trigonal ordered MoSSe₀.₅Te₀.₅ (space group P3m1) by rVV10 → lattice constant a 3.347 Å, lattice constant c 26.06 Å, density 6.078 g/cm³, mean distance to the nearest neighbour 2.530 Å
orthorhombic lead monoselenide (PbSe) (space group Cmcm) by rev-vdW-DF2 → formation energy -0.53 eV/atom [observed: PbSe (cubic, Fm-3m): formation enthalpy = -103 kJ/mol]
trigonal SnZrHfS₆ (space group P3m1), under biaxial strain of +2% in the (0001) plane, other dimensions fixed by HSE06@PBE → computed smallest direct gap 2.601 eV
trigonal ZnCu₂SiO₄ (space group P-3m1) by DFT-PBE (remark: doubtful: it includes the strain energy of another functional's geometry) → formation energy -0.93 eV/atom
cubic cesium hexabromostannate(IV) (Cs₂SnBr₆) (space group Fm-3m), using the Cs₂SnI₆ cell parameters by HSEsol → computed smallest direct gap 2.781 eV
Mg2BVO6 (space group R3) by DFT-r2SCAN → electron effective mass 3.17 m_e
rock-salt ZrN (space group Fm-3m), +2% biaxial strain in the (001) plane by DFT (LDA) (remark: without LO-TO splitting) → highest zone-center phonon 533 cm-1
GeSi3C3Sn (space group P3m1) by DFT (LDA) → density of states within about 0.2 eV of the Fermi level 0.166 states/eV per atom
orthorhombic AuTe₂I (space group Pmma), biaxially strained by +1.2% in the (001) plane by PET-OMat-S (machine-learned potential) → energy relative to the unstrained cell 1.590 meV/atom, mean in-plane stress, positive in tension 0.673 GPa
La2ScBiO6 (space group Fm-3m) by DFT-PBE (remark: doubtful) → electron effective mass 1.80 m_e
hexagonal LiMgP (space group P-62m) by DFT-PBE → lowest optical phonon at the zone centre (negative if imaginary) 87.22 cm⁻¹
tetragonal ordered BaZr₀.₅Ti₀.₅O₃ (space group P4/mmm), biaxially strained by +1.5% in the (001) plane by DFT-PBE → lattice constant a 5.904 Å, lattice constant c 4.113 Å, density 5.903 g/cm³, mean distance to the nearest neighbour 2.216 Å, shortest distance from Ba to its first shell of neighbours 2.931 Å, longest distance from Ba to its first shell of neighbours 2.952 Å
PtNi3Si4 (space group Pm), +0.5% biaxial strain in the (001) plane by DFT-PBE → density of states within about 0.2 eV of the Fermi level 0.282 states/eV per atom, energy relative to the unstrained cell 0.534 meV/atom, mean in-plane stress, positive in tension 1.395 GPa
monoclinic TiW₃S₄Te₄ (space group Pm) by r2SCAN+D3(BJ) → density 7.701 g/cm³, mean distance to the nearest neighbour 2.516 Å, lattice constant a 6.141 Å, lattice constant b 3.281 Å, lattice constant c 13.25 Å, β of the conventional cell 91.05 °
hexagonal lutetium monosulfide (LuS) (space group P6₃/mmc) by DFT-PBEsol (remark: doubtful) → energy relative to the rocksalt structure 91.75 meV/atom
HfZrO4 (space group P4/nbm) by DFT-PBEsol → electron effective mass 0.80 m_e